Calculated properties

## PbS2 (lead(IV) sulfide) (I4/mcm, no. 140), (100)-plane biaxial strain: -1%
DFT-PBEsol results
volume per atom: 22.7 Å3/atom